Calculated properties

Compound; Symmetry; Method; Calculated density [g/cm³]; Formation energy with respect to competing phases [meV atom⁻¹]; E_coh per atom [eV/atom]
NiHfS2; P-3m1, No. 164; r2SCAN+rVV10; 7.35; 89; 5.70